* YScZr$_{6}$Cu$_{4}$ [I4mm]: BLYP theoretical bandgap 0.0 eV
* Ge3Si [Pmc21]: TPSS (remark: doubtful: the gap is so narrow that the bands may be crossed or inverted) theoretical bandgap 0.1 eV
* AuAg$_{4}$(10$\bar{1}$1) slab [R$\bar{3}$m], 7.4 Å thick film: HSE12s theoretical bandgap 0.0 eV
* Ba$_{2}$Se$_{3}$(010) slab [P$\bar{1}$], 19.6 Å thick film: HSE06 theoretical bandgap 2.2 eV
* CaZn$_{2}$GaSi, (100)-oriented film, ca. 8 Å thick, in the ordered crystal's own setting: HSE06 theoretical bandgap 0.0 eV
* Pd$_{6}$ZnSi(100) slab [I4/mmm], 10.1 Å thick film: HSE03 theoretical bandgap 0.0 eV
* Pd$_{6}$Ge$_{2}$Sb [P$\bar{6}$2m]: PBEsol theoretical bandgap 0.0 eV
* Mg2Zn4Se2S3Te [Cm]: HSE06 theoretical bandgap 2.1 eV
* MgYPd$_{5}$P$_{2}$ [P4/mmm]: r2SCAN theoretical bandgap 0.0 eV
* RbKSc$_{2}$As$_{2}$O(100) slab [I4mm], 8.7 Å thick film: r2SCAN theoretical bandgap 0.4 eV
* ZrTi$_{2}$Ni$_{9}$(0001) slab [R$\bar{3}$m], 6.2 Å thick film: HSE06 theoretical bandgap 0.0 eV
* Ti$_{2}$CSb [R$\bar{3}$m]: HISS theoretical bandgap 0.0 eV
* EuHgPb [P63mc], (10-10) surface, 8.6 Å film: HSEsol theoretical bandgap 0.0 eV
* HfSeTe [P2/m]: LDA theoretical bandgap 0.0 eV
* Ba3CuIn [C2/m], (010) surface, 8.6 Å film: HSEsol theoretical bandgap 0.0 eV
* Sc$_{3}$RhGaAl$_{2}$Sn$_{2}$(010) slab [Amm2], 6.0 Å thick film: SG4 theoretical bandgap 0.0 eV